Computed values

4H-SiC, Se_C, 4H phase, 1×10²⁰ cm⁻³ defects on C h sites, charge state +2, without free-carrier scattering | HSE06 (partly with r2SCAN force constants) + T-matrix and Boltzmann transport (remark: the same calculation in r2SCAN missed its lab check on dopants that give free carriers; the defect's scattering is probably a little low) | mean phonon-defect scattering rate from the force-constant change alone (2 THz) 0.056 ns⁻¹ | mean phonon-defect scattering rate from the force-constant change alone (3 THz) 0.30 ns⁻¹ | mean phonon-defect scattering rate from the force-constant change alone (4 THz) 1.0 ns⁻¹ | mean phonon-defect scattering rate from the force-constant change alone (6 THz) 8.4 ns⁻¹ | mean phonon-defect scattering rate from the force-constant change alone (8 THz) 100 ns⁻¹ | mean phonon-defect scattering rate from the force-constant change alone (12 THz) 65 ns⁻¹